According to LAK on r2SCAN geometries, an O atom (bonded to 1 Ga and 3 Zn at 1.88 to 2.14 Å) in amorphous InGaZnO4 with a low mass density of 5.24 g cm⁻³ (defect-free, quenched sample 8) (remark: such values missed their lab check; a learned potential made the glass) has a C_Q (e²qQ/h) of ¹⁷O of 1.90 MHz.